Calculated properties

Compound	Space group	Method	ΔE$_f$ [eV atom⁻¹]
SnSbSe$_3$	R$\bar{3}$	PBEsol+D3(BJ)	-0.22